DFT results

Formula, Space group, System, Method, Remark, Result
cleavage of the Si–N bond by aqueous HF2⁻ in the Si(CH3)(NH2)2-NHSiH3 cluster model of SiCN, -, "3 extra explicit H2O, [etchant] = 1 M, associative pathway", PBE0-D3(BJ)/SMD//B3LYP-D4, this method missed its lab check, "Gibbs energy of the reactant complex relative to the separated reactants (25 °C) 16.4 kJ/mol; Gibbs energy of the first transition state relative to the separated reactants (Si-F forms, 25 °C) 40.7 kJ/mol; Gibbs energy of the first intermediate relative to the separated reactants (adduct, 25 °C) -18.6 kJ/mol; Gibbs energy of the second intermediate relative to the separated reactants (adduct, 25 °C) 52.2 kJ/mol; Gibbs energy of the third intermediate relative to the separated reactants (adduct, 25 °C) 15.7 kJ/mol; Gibbs energy of the fourth transition state relative to the separated reactants (Si-N breaks, 25 °C) 25.6 kJ/mol"
gaseous HfCl3(acac), -, name: (acetylacetonato)trichlorohafnium, ωB97X-D3(BJ), -, Hirshfeld charge on the Hf atom 0.66 e; least positive Hirshfeld charge on one Cl atom -0.24 e; most positive Hirshfeld charge on one Cl atom -0.21 e; Hirshfeld charge on the acetylacetonato ligand 0.01 e
Mo-terminated A15 Mo3Si(001) / 7 O atoms per nm² / Mo2Si-terminated A15 Mo3Si(001) junction, -, "bottom-up layer sequence, 0° between close-packed rows", LAK + Landauer transport, the same calculation in r2SCAN missed its lab check on sharp joins of pure metals; an idealized interface; may not be converged, specific resistance 1.52 fΩ m²; mean electron reflection probability 55.4 %; Landauer conductance per area 0.3649 ×10¹⁵ S/m²
amorphous In-Ga-Zn-O (In:Ga:Zn = 4:2:3), -, "O atom (bonded to 3 In; to 4 In without the defect; 1.98 Å from the defect) at an O vacancy holding two H (charge +2; as one H on metal and a hydroxyl; the missing O was bonded to 3 In and 1 Zn; nearest metals In at 2.0 Å, Zn at 2.1 Å, In at 2.3 Å, In at 2.7 Å and Ga at 3.1 Å)", LAK on r²SCAN geometries, such values missed their lab check; a learned potential made the glass, quadrupole coupling C_Q of ¹⁷O -1.25 MHz
zinc blende Si0.5Ge0.5, -, "interstitial Ge, atomically ordered alloy, net magnetization 1 μB/cell (q = +1), 0 μB/cell (q = 0), metastable structure at q = +1", hybrid DFT (HSE06), one charge is never the lowest (negative U); the same atoms are lower as another defect; such values missed their lab check, "relaxation energy (charge +1, from the geometry of charge 0) 0.28 eV; relaxation energy (charge 0, from the geometry of charge +1) 0.44 eV"
hydroxylated m-ZrO2(-111) with 4.5 bridging OH groups per nm², -, "reaction O-H* + (O)2Zr(C5H5)(NMe2)* → (O)3Zr(C5H5)* + HNMe2 (later ligand exchange; following O-H* + ZrCp(NMe2)3 → O-Zr(C5H5)(NMe2)2* + HNMe2 and then O-H* + O-Zr(C5H5)(NMe2)2* → (O)2Zr(C5H5)(NMe2)* + HNMe2; the grafted Zr is bonded to three O of the surface), periodic surface cell, 1.33 nm²", HSE06-D3(BJ)//r²SCAN+rVV10, not checked against measurements, "reaction energy (to the separated products) 1.45 eV; reaction energy (to the adsorbed products, before desorption) 0.38 eV; desorption energy of the gaseous product 1.07 eV"
gaseous GaFCl2, -, name: dichlorofluorogallium, ωB97M-V without VV10//ωB97X-D3(BJ), -, dipole moment 0.92 D
gaseous RuMe3, -, name: trimethylruthenium, ωB97M-V//ωB97X-D3(BJ), not checked against measurements, vertical ionization energy 7.55 eV; adiabatic ionization energy 7.41 eV; vertical electron affinity 0.75 eV; adiabatic electron affinity 0.88 eV; anion vertical detachment energy 0.85 eV
the reaction Rh(CH3C(CH2)CH3)(PF3)2* → Rh(PF3)2* + CH3C(CH2)CH3* on Al/Rh-terminated RhAl(110), -, -, optB88-vdW//rev-vdW-DF2, the same calculation in rev-vdW-DF2 missed its lab check; a bond is so stretched that an adsorbate may be little more than its pieces; no saddle was found on the path, energy of the proposed path's top above the adsorbed reactant 0.00 eV
orthorhombic NiSi, Pnma, "freestanding 0.67-nm-thick (010)-oriented thin film, 4 atomic layers thick, top surface covered by an ordered oxygen overlayer at 3.5 atoms nm⁻², T = 300 K, current ∥ [100]", RPBE on rescaled r²SCAN geometries, not checked against measurements, ballistic conductance per width (Fermi level shifted by -0.2 eV) 3.04 G₀/nm; ballistic conductance per width (Fermi level shifted by -0.1 eV) 3.61 G₀/nm; ballistic conductance per width (Fermi level shifted by +0.1 eV) 3.63 G₀/nm; ballistic conductance per width (Fermi level shifted by +0.2 eV) 4.65 G₀/nm
SiMe3(NMe2) adsorbed on β-Si3N4(0001) with 6.0 OH and 6.0 NH per nm², -, "coverage 0.67 per nm², intact", RPA+rSE@PBEsol//r²SCAN+rVV10, "not checked against measurements; the surface is metastable, as it has a lower form", adsorption energy (negative if bound) -0.85 eV
sinoite (Si2N2O), -, "complex formed by C replacing N and a H interstitial defect, charge -1, spin 1/2, about C1 symmetry, nucleus: O with 2 Si at 1.60 to 1.64 Å, 2.34 Å from the atom with the most spin", hybrid DFT (HSE06), this charge is never the stable one, net p spin on the atom (in its PAW sphere) 0.035 electrons